With HSE06 ΔSCF on r²SCAN geometries, we obtain for an O atom (neighbours Ga at 1.83 Å (which has 4 O), Ga at 1.84 Å (4 O), In at 2.17 Å (5 O)) in amorphous InGaZnO₄ generated with a cooling rate of 270 K/ps (defect-free, quenched sample 6) (remark: not checked against measurements; a learned potential made the glass) an O 1s core-level shift (CLS) from the mean O binding energy in the pristine film of 0.49 eV.